Simulation summary

| compound | space group | system | theory | result |
|---|---|---|---|---|
| orthorhombic TaWMo2S8 | Pmm2 | -1.6% uniaxial strain along [001] | PBE+D3(BJ) | electronic density of states near the Fermi level (within about 0.4 eV) 0.233 states/eV per atom; strain energy per atom 3.211 meV per atom; tension-positive uniaxial stress -3.568 GPa |
| trigonal SbB2N3 | P3m1 | on the lattice of AlB2N3 | DFT-LDA | electronic density of states near the Fermi level (within about 0.4 eV) 0.102 states/eV per atom |
| orthorhombic Ru3IrO8 | Cmmm | - | GGA-PBEsol | electronic density of states near the Fermi level (within about 0.4 eV) 0.557 states/eV per atom |
| HfRu2IrO8 | C2/m | - | GGA-PBE | electronic density of states near the Fermi level (within about 0.4 eV) 0.646 states/eV per atom |